First-principles data

Calculations on marcasite-type OsP2 with DFT (PBEsol) (remark: without LO-TO splitting) yield an ω_max(Γ) of 539 1/cm.